DFT results

monoclinic ordered Sb2S1.5Se1.5 [P2_1/m, No. 11]
functional: r²SCAN
remark: doubtful: it includes the strain energy of another functional's geometry
ΔHf: -0.29 eV per atom

cubic ordered Sr0.75Ca0.25Se [Pm-3m, No. 221]
functional: LDA
remark: doubtful: it includes the strain energy of another functional's geometry
formation energy referenced to the Fm-3m phases of SrSe and CaSe: 21.08 meV atom⁻¹

CdHg5S5Se [P3m1]
functional: LDA
remark: doubtful: it includes the strain energy of another functional's geometry
ΔHf: -0.33 eV per atom

FeB-type TiSi, (010)-oriented surface, film thickness 9.1 Å
functional: PW91
work function: 3.71 eV

Bi2LaLi3, thin (10-10)-oriented layer, approximately 12 Å thick
functional: PBE+D3
valence band maximum below the vacuum level: 3.68 eV

Mo2SiGe, (100) film, about 10 Å thick
functional: r²SCAN
N(E) within ~0.2 eV of EF: 0.698 states/eV per atom

CuPt-ordered InP0.5As0.5, neutral point defect V_In (next to 3 As and 1 P), simulation box of 28 atoms
functional: PBEsol
average outward breathing displacement of the defect's nearest neighbours: -0.409 Å
greatest distance moved by any host atom: 0.473 Å

rhombohedral Al3Ni [R-3m, No. 166]
functional: PBE
lattice parameter along the a axis: 2.862 Å
c lattice constant: 24.64 Å
mass density: 3.982 g/cm^3
average nearest-neighbor distance: 2.554 Å
shortest interatomic distance: 2.469 Å
lab value: Al3Ni (ε, Pnma): density = 3.95 g/cm³

rutile GeO2 [P42/mnm], (101) surface, 9.7 Å film
functional: HSE06@PBE
electron affinity: 4.99 eV

InGa2Al3P6 [P31m]
functional: TPSS
hole effective mass (harmonic mean over directions): 0.323 m_e

orthorhombic ordered Ge0.5Si0.5O2 [Cmmm, No. 65], point defect Cl_O (next to 1 Ge and 2 Si), site fraction 1/16
functional: PBE+D3(BJ)
remark: doubtful
net μ_spin per cell: 0.445 Bohr magnetons
maximum spin magnetic moment on a single atom: 0.151 Bohr magnetons

triclinic ordered Ta0.25Nb0.75P [P1, No. 1], neutral point defect P_i, 24-atom host supercell, chemical potentials taken from the elemental phases
functional: MACE-MPA-0 (machine-learned potential)
formation energy E_f: 2.32 eV

2H-Ag, (0001)-oriented surface, film thickness 12.0 Å
functional: PBE
specific surface energy: 0.75 J/m2
lab value: Ag (Fm-3m): mean surface energy = 1.14 J/m² (crystal-vapor)

chalcopyrite GaCuSe2, point defect Ag_Cu, site fraction 1/8
functional: PBEsol
lattice parameter along the a axis: 5.615 Å
c lattice constant: 11.10 Å
average distance from the dopant site to its 4 nearest neighbors: 2.552 Å
ΔV/V (per-atom volumes): 1.575 %

triclinic InBiI2Br4 [P1, No. 1], ultrathin sheet, 1L
functional: rVV10
cleavage energy: 0.24 J/m2

tetragonal Ca2SrF6 [I4/mmm, No. 139], neutral point defect V_Sr, 36-atom host supercell, chemical potentials taken from the elemental phases
functional: r²SCAN
formation energy E_f: 14.96 eV